{"compound": "SrGdCuTe2Se", "space_group": "Cmcm", "method": "HSE06", "calculated direct gap Eg^dir [eV]": 1.65, "calculated fundamental gap including spin–orbit effects [eV]": 1.06}
{"compound": "Cs2KUCl6", "space_group": "Fm-3m", "method": "HSE06", "calculated direct gap Eg^dir [eV]": 2.67}
{"compound": "rubidium silver fluoride (Rb6AgF8)", "space_group": "P-1", "method": "HSE06", "calculated direct gap Eg^dir [eV]": 2.91}
{"compound": "K6OBr4", "space_group": "R-3c", "method": "HSE06", "calculated direct gap Eg^dir [eV]": 3.04, "calculated fundamental gap including spin–orbit effects [eV]": 3.04}
{"compound": "pyrochlore Yb2V2O7", "method": "HSE06", "calculated direct gap Eg^dir [eV]": 2.40}
{"compound": "barium magnesium chloride (Ba2MgCl6)", "space_group": "P21/c", "method": "r²SCAN+rVV10", "calculated direct gap Eg^dir [eV]": 6.32}
{"compound": "LiEu3SiO4Cl3", "space_group": "Pmna", "method": "HSE06", "calculated direct gap Eg^dir [eV]": 2.81}
{"compound": "potassium silver bromide (K2AgBr4)", "space_group": "P4/mmm", "method": "HSE06", "calculated direct gap Eg^dir [eV]": 1.24}
{"compound": "Sr2CdAsP", "space_group": "Cmc21", "method": "HSE06", "calculated direct gap Eg^dir [eV]": 1.39, "calculated fundamental gap including spin–orbit effects [eV]": 1.37}
{"compound": "Ca2CeZrN4", "space_group": "P2/m", "method": "HSE06", "calculated direct gap Eg^dir [eV]": 1.82, "calculated fundamental gap including spin–orbit effects [eV]": 1.72}
{"compound": "Cs2ZnPo2", "space_group": "Ibam", "method": "HSE06", "calculated direct gap Eg^dir [eV]": 2.22, "calculated fundamental gap including spin–orbit effects [eV]": 1.48, "calculated lowest direct energy gap with spin–orbit effects [eV]": 1.48}
{"compound": "C12H11FeNO5S", "space_group": "P-1", "method": "HSE06", "calculated direct gap Eg^dir [eV]": 3.92, "calculated fundamental gap including spin–orbit effects [eV]": 3.90}